DFT results

According to r²SCAN, an O atom (bonded to 1 In, 1 Ga and 1 Zn; 3.66 Å from the defect) at interstitial H (charge -1; as a hydroxyl; nearest metals Zn at 2.6 Å, In at 2.7 Å, Ga at 3.4 Å, Ga at 3.5 Å and Zn at 3.6 Å) in low-density non-crystalline InGaZnO<sub>4</sub> (mass density 5.24 g/cm³) (remark: such values missed their lab check; a learned potential made the glass; metals trap two of the electrons, and in HSE06 such forms are almost never as stable as charge +1; includes a lasting rearrangement of the glass) has a ¹⁷O quadrupole coupling C_Q (eQV_zz/h) of 2.33 MHz and a quadrupolar asymmetry of 0.59.

At the r2SCAN molecular dynamics level, the recoil ejection of Mo from the surface of Cl/Mo(110) at a coverage of 4.8 atoms/nm² (outward kick perpendicular to the surface on the Mo atom (10 Mo-Mo plus 2 Mo-Cl surface bonds, 1.82 Å below the top atom), 0.84 nm² supercell at 0 K, one trajectory after 9.989 eV recoil) shows a restoring force on the molybdenum atom at t = 143.76 fs of 0.89 eV/Å, a restoring force on the molybdenum atom at t = 192.88 fs of 0.51 eV/Å and a restoring force on the molybdenum atom at t = 255.4 fs of 0.27 eV/Å.